Simulation summary

* neutral complex [Cu(NO3)(OH)(H2O)3] in water, square pyramidal, doublet, ligand bound by 1 O; ligand, in any protonation state: nitrate: B3LYP-D4/C-PCM with no outer waters highest normal-mode frequency (harmonic) 3838 1/cm
* aqueous-phase [Ga(CH3O3S)(H2O)5]2+, octahedral, singlet, ligand bound by 1 sulfuryl O; ligand, in any protonation state: methanesulfonate: B3LYP-D4/C-PCM with no outer waters highest normal-mode frequency (harmonic) 3788 1/cm